First-principles data

Q: What does r2SCAN+rVV10 give for an O atom (bonded to H and O; accepting an H bond from O, donating an H bond to O) of intact adsorbed H2O2 on non-crystalline HfO2 carrying 6.7 OH per nm² of surface (at a coverage of 0.84/nm²) (remark: one small patch, and a learned potential made the glass)?
A: The bond length O-H is 0.99 Å, the bond length O-O is 1.46 Å, the hydrogen-bond length from H to its acceptor (accepted from O) is 2.15 Å, the hydrogen-bond length from H to its acceptor (donated to O) is 1.71 Å and the height above the adsorbate-free surface's top heavy atom is -1.0 Å.

Q: What does DD-r2SCAN give for a S-on-O substitution (S_{O}) in IGZO (P2/m, monoclinic) (cations ordered, O site, first shell of 1 Ga + 3 In with mean distance 2.15 Å, m_tot = 1 μB at q = +1 and 0 μB at q = 0, metastable (not lowest-energy) state at q = +1) (remark: one charge is never the lowest (negative U); the carrier changes its orbital on the way; such barriers missed their lab check, and real ones can be far lower)?
A: The classical capture barrier from the configuration-coordinate curves (electron capture at charge +1) is 0.62 eV, the Marcus capture barrier (electron capture at charge +1) is 1.22 eV and the Marcus capture barrier (hole capture at charge 0) is 0.00 eV.

Q: What does rev-vdW-DF2 give for an adlayer of NH on Al-terminated Al3Ta(110) (1.4 nm² cell)?
A: The work function (0.7 per nm²) is 3.87 eV, the mean Bader charge per adsorbate (0.7 per nm²) is -1.52 e, the work function (2.2 per nm²) is 3.60 eV, the mean Bader charge per adsorbate (2.2 per nm²) is -1.53 e and the work function (4.3 per nm²) is 3.25 eV.

Task: estimate the PBE0-D3(BJ)/SMD//B3LYP-D4 result for HCl attack on an In(OH)2(H2O)-SbH2 cluster representing InSb with In–Sb bond rupture in aqueous medium (with 3 extra explicit solvent waters and 1 molar etchant (already assembled), an alternative to the lowest-lying pathway found, new ligand first attaches to the metal center) (remark: this method missed its lab check; the vibrations don't confirm a saddle; the metal has fewer neighbors than in many solids, so may react far more easily than its film; the metal may hold too few waters; ωB97M-V's barriers on metals are below measured ones).
Answer: Gibbs energy barrier at 25 °C (largest rise from the reactants or any minimum reached first) 136.4 kJ/mol

Task: estimate the transition-state theory on r2SCAN+rVV10 result for H2 adsorbed on a full inhibitor layer of (dimethylamino)trimethylsilane (bound by SiMe3(NMe2) + H* → SiC3H9* + C2H7N; 2.0 per nm²) on β-Si3N4(0001) surface with OH and NH densities of 6.0 and 6.0 nm⁻², respectively (1.50 nm² periodic slab model) (remark: this method missed its lab check on layers' densities and losses; the slab has a lower form).
Answer: log10 of the prefactor of molecular desorption in s⁻¹ (250 °C) 11.6, log10 of the rate constant of molecular desorption in s⁻¹ (150 °C) 12.4, log10 of the rate constant of molecular desorption in s⁻¹ (250 °C) 12.3, log10 of the rate constant of molecular desorption in s⁻¹ (350 °C) 12.1 and log10 of the rate constant of molecular desorption in s⁻¹ (450 °C) 12.0

Task: estimate the rev-vdW-DF2 result for the reaction SiHCH3* → SiCH3* + H* on Co/Si-terminated CoSi(100).
Answer: Si-H distance in the transition state (breaking bond) 2.55 Å, magnitude of the transition state's imaginary frequency (rigid slab) 306 cm-1, net Bader charge on the adsorbate in the transition state 0.25 e and zero-point correction to the forward barrier -0.05 eV

Task: estimate the r2SCAN on r2SCAN+rVV10 geometries result for a C atom (bonded to 3 H and C) of intact adsorbed EtOH on clean (100)-oriented TiN surface (at a coverage of 0.86/nm²).
Answer: Bader charge of C (ground state) 0.00 e

Q: What does ωB97M-V//ωB97X-D3(BJ) give for gaseous P(CF3)3 (name: tris(trifluoromethyl)phosphine)?
A: The P 3p share of the extra electron's orbital in the relaxed anion is 41 %, the C 2p share of the extra electron's orbital in the relaxed anion is 16 %, the C 2s share of the extra electron's orbital in the relaxed anion is 15 %, the F 2p share of the extra electron's orbital in the relaxed anion is 11 %, the P 3s share of the extra electron's orbital in the relaxed anion is 7 % and the share of the extra electron's orbital in the relaxed anion that lies outside the free atoms' occupied shells is 9 %.

Task: estimate the LDA result for wurtzite GaN containing 8.33 at.% gadolinium relative to total cations (uniform switching path through layered-hexagonal, (0001) film, ε_biax = +2%, one quasirandom Ga44Gd4N48 cell).
Answer: spontaneous polarization (half the charge switched along c) 121.1 μC/cm²

Q: What does PBEsol give for vacancy-compensated La-doped Pca2₁ Hf0.5Zr0.5O2, La on 6.25% of cation sites and vacancies on 1.56% of O sites (in-plane lattice fixed to the polar phase's (001) plane at -2% biaxial strain, most stable orientation of this phase, one Hf15Zr15La2O63 special quasirandom structure) (remark: not checked against measurements)?
A: The shortest edge of the pseudocubic cell is 4.959 Å, the middle edge of the pseudocubic cell is 5.166 Å and the longest edge of the pseudocubic cell is 5.293 Å.

Q: What does r²SCAN give for S-for-Si substitution at the CSL interface of tetragonal WSi2(110) and WC-type TaN(0001) (Ta-terminated) (1 solute per 0.71 nm², 4:9 surface unit cell match, twist angle 0.2°, TaN strain 3.1% and 2.3%) (remark: this method missed its lab check; an idealized interface, with no sites tried inside the TaN; the host has moments that may be an artifact; the conductor would break within itself first)?
A: The Rice-Wang change in the work of separation per solute atom (negative if embrittling) (solute on the WSi2 fracture surface) is -1.86 eV and the change in the work of separation per area (solute on the WSi2 fracture surface) is -0.42 J/m².

Task: estimate the ωB97M-V/SMD//B3LYP-D4 result for aqueous Si–N cleavage of the SiF3-NHSiH3 cluster model of SiN_x with water as the reactant and HF as the promoter (with 3 extra explicit water molecules and 1 M etchant, via an associative route) (remark: this method missed its lab check; the change with temperature is unreliable; another path, with a much lower barrier, may be taken instead; rough, as its top isn't a saddle; ωB97M-V's Si-N barriers are far below those from measured etch rates).
Answer: Gibbs energy barrier at 80 °C (largest rise from the reactants or any minimum reached first) 40.0 kJ/mol and log10 of the Eyring rate per bond in s⁻¹ (80 °C, 1 mol/L of etchant) 7.0

Q: What does ωB97M-V//ωB97X-D3(BJ) give for the gas-phase ion-pair formation e⁻ + RuCpCl → RuCp⁺ + Cl⁻ + e⁻ (remark: not checked against measurements)?
A: The thermochemical threshold energy at 0 K is 7.00 eV.

Q: What does ωB97M-V//ωB97X-D3(BJ) give for the gas-phase dissociation CH2FCN⁺ → CH2CN + F⁺ (parent molecule: fluoroacetonitrile) (remark: not checked against measurements)?
A: The dissociation energy at 0 K is 9.32 eV.

Q: What does LAK + defect scattering theory give for Ti on V's site in VSi2 (P6222) (remark: not checked against measurements; only the initial slope, as a whole at.% may add far less)?
A: The residual resistivity in the dilute limit (averaged over directions) is 23.8 μΩ cm per at.%.

Task: estimate the PBEsol result for the band of the bend of H bonded to two Si (mixed with the bend of SiH bonded to two Si; the higher in wavenumber of 2 such; one mode per cell) at the reacting site after the step Cl* + H* → HCl(g) (with both atoms from the first of two neighbouring top atoms that aren't dimerised (SiH-Cl and SiH-H); each site atom also has an outer H) on otherwise H-terminated Si(001)-2×1 (slab model with a cell area of 2.4 nm²) (remark: the product may have lower forms).
Answer: harmonic wavenumber 793 cm-1

Task: estimate the r2SCAN+rVV10//rev-vdW-DF2 result for cyclo[C(CHCH)CHCHCHCH]* + * → cyclo[C(CHC)CHCHCHCH]* + H* over Co(0001) (remark: not checked against measurements; its magnetic state may differ from rev-vdW-DF2's).
Answer: reaction energy (each species adsorbed separately) 0.07 eV

Q: What does HISS give for N_O in amorphous Ga-Zn oxide (Ga:Zn = 1:2) (O site, d(O–Zn) = 1.95, 1.97, 2.00, 2.02 Å in the pristine structure) (remark: a learned potential made the glass; not checked against measurements, and a related check on crystals missed; one site in one model)?
A: The reaction energy of filling the O vacancy (negative if favourable) (from ½N2, charge 0 when empty and -1 when filled, Fermi level at the conduction band minimum) is -0.73 eV and the reaction energy of filling the O vacancy (negative if favourable) (from ½N2, charge +2 when empty and -1 when filled, Fermi level at the conduction band minimum) is -1.96 eV.

Task: estimate the RPBE//r2SCAN+rVV10 result for the ligand transfer F* + HCl → Cl* + HF, which hands Cl to a top Si atom (originally bonded to 3 O and 1 F) on α-cristobalite SiO2(101) with 4.9 F atoms per nm² (in-plane supercell area: 1.63 nm2) (remark: r2SCAN+rVV10 missed its lab check on barriers).
Answer: activation barrier (from the adsorbed state) 1.82 eV, transition-state energy (relative to the separated reactants) 1.89 eV, reverse barrier (from the adsorbed products) 1.34 eV and overall barrier (largest rise from any state to a later one, desorption included) 1.89 eV

Q: What does ωB97M-V//ωB97X-D3(BJ) give for Br⁻ formation from gaseous GeF2Br by electron-induced ion-pair dissociation, leaving GeF2⁺ (remark: not checked against measurements)?
A: The thermochemical threshold energy at 0 K is 9.25 eV.

Q: What does ωB97X-D3(BJ) give for gaseous APTES⁺ (doublet, cation of: (3-aminopropyl)triethoxysilane)?
A: The C-N bond length is 1.418 Å, the shortest N-H bond length is 1.018 Å, the longest N-H bond length is 1.048 Å, the C-H bond length is 1.102 Å, the shortest C-C bond length is 1.517 Å and the longest C-C bond length is 1.575 Å.

Task: estimate the B2GP-PLYP-D3(BJ)//ωB97X-D3(BJ) result for the gas-phase dissociative electron attachment e⁻ + Ti(NH2)2(NMe2) → Ti(NH2)2 + NMe2⁻ (remark: not checked against measurements).
Answer: thermochemical threshold energy at 0 K 3.20 eV

Q: What does binary-encounter-Bethe (BEB) theory on Hartree-Fock orbitals with an ωB97M-V threshold give for gaseous Mg(NH2) (name: amidomagnesium) (remark: not checked against measurements)?
A: The total electron-impact ionization cross section at 8 eV is 0.315 Å², the total electron-impact ionization cross section at 10 eV is 1.03 Å², the total electron-impact ionization cross section at 12 eV is 1.81 Å², the total electron-impact ionization cross section at 15 eV is 2.80 Å², the total electron-impact ionization cross section at 20 eV is 4.16 Å² and the total electron-impact ionization cross section at 30 eV is 5.56 Å².

Q: What does ωB97M-V//ωB97X-D3(BJ) give for the gas-phase dissociative electron attachment e⁻ + RuF3Cl → RuF2Cl + F⁻ (remark: not checked against measurements; a ground state's spin is unsure)?
A: The thermochemical threshold energy at 0 K is -0.36 eV.

Task: estimate the rev-vdW-DF2 on r2SCAN+rVV10 geometries result for one Kr atom in a-Si4O5N2 (at the migration bottleneck of one glass model, inside a ring with 6 Si, 3 N and 3 O members, centred 1.98 Å from the nearest atom before gas insertion, tightest contact 2.69 Å from guest Kr to host O) (remark: not checked against measurements; a learned potential made the glass).
Answer: barrier to permeation (highest point of the easiest path through the glass, relative to the free gas) 2.54 eV and barrier to diffusion (highest point of the easiest path through the glass, relative to the lowest site) 2.78 eV

Q: What does detailed balance with unit sticking on optB88-vdW//rev-vdW-DF2 give for C2H6 adsorbed on the (110) facet of Mo5Si3 with Si as the terminating layer (remark: the same calculation in rev-vdW-DF2 missed its lab check on binding energies)?
A: The log10 of the desorption rate constant in s⁻¹ (200 °C) is 10.8, the log10 of the desorption rate constant in s⁻¹ (300 °C) is 11.2 and the log10 of the desorption rate constant in s⁻¹ (400 °C) is 11.5.

Q: What does r2SCAN-D4/SMD//B3LYP-D4 give for water-induced Nb–N bond breaking at an oxidized niobium nitride surface under aqueous conditions (cluster model: NbO(OH)2-NHNbO(OH)2) (microsolvated by 3 additional waters, hydrolysis in pure water) (remark: this method missed its lab check; the metal has fewer neighbors than in many solids, so may react far more easily than its film; the metal may hold too few waters; ωB97M-V's barriers on metals are below measured ones; forms with a further bridge, which can be much lower, were left out)?
A: The Gibbs energy barrier at 25 °C (largest rise from the reactants or any minimum reached first) is 25.0 kJ/mol and the log10 of the Eyring rate per bond in s⁻¹ (25 °C, in pure water) is 8.4.

Q: What does LAK on r2SCAN geometries give for an O atom (bonded to 2 Ga and 1 Zn; 2.61 Å from the defect) at interstitial H (charge +1; as a hydroxyl; nearest metals Ga at 2.5 Å, In at 2.7 Å, Ga at 2.8 Å, Zn at 2.8 Å and In at 2.9 Å) in a-In–Ga–Zn–O with cation ratio In:Ga:Zn = 2:2:1 (remark: such values missed their lab check; a learned potential made the glass)?
A: The quadrupole coupling C_Q of ¹⁷O is 5.18 MHz.

Q: What does PBE0-D3(BJ) give for the gas-phase reaction HfI(OMe)3 → Hf(OMe)3 + I (remark: not checked against measurements)?
A: The bond dissociation enthalpy at 298 K is 368.8 kJ/mol and the reaction entropy at 298 K and 1 bar is 171 J/(mol K).

Q: What does ωB97M-V/C-PCM//B3LYP-D4 with no outer waters and a literature proton hydration energy give for the aqueous half-reaction [Fe(NH3)4(H2O)2]³⁺ + e⁻ ⇌ [Fe(NH3)4(H2O)2]²⁺ (remark: the same calculation in ωB97M-V/SMD missed its lab check; a species may have a lower form)?
A: The standard reduction potential vs SHE is 1.72 V.

Task: estimate the r²SCAN result for a Zn atom (bonded to 5 O; to 4 O without the defect; 3.94 Å from the defect) at interstitial H (charge -1; as a hydroxyl; nearest metals Zn at 2.4 Å, Zn at 2.5 Å, In at 2.5 Å, Zn at 2.5 Å and In at 2.9 Å) in a-In–Ga–Zn–O with cation ratio In:Ga:Zn = 5:1:6 (remark: not checked against measurements; a learned potential made the glass; metals trap two of the electrons, and in HSE06 such forms are almost never as stable as charge +1; includes a lasting rearrangement of the glass; without the cell's charged background, about 0.2 eV higher per unit of positive charge; with the core hole its sign may differ).
Answer: initial-state Zn 1s binding-energy shift (relative to its element's mean in the defect-free film) -0.10 eV and initial-state Zn 1s binding-energy shift (relative to the same atom without the defect) -0.33 eV

Q: What does scalar-relativistic LDA give for a single gas-phase pair of neutral Al and In atoms (lowest-energy state found, zero impact parameter, as a function of c.m. collision energy) (remark: not checked against measurements)?
A: The distance of closest approach (at 1 eV) is 1.915 Å, the distance of closest approach (at 3 eV) is 1.791 Å, the distance of closest approach (at 10 eV) is 1.558 Å, the distance of closest approach (at 30 eV) is 1.290 Å, the distance of closest approach (at 100 eV) is 1.010 Å and the distance of closest approach (at 300 eV) is 0.777 Å.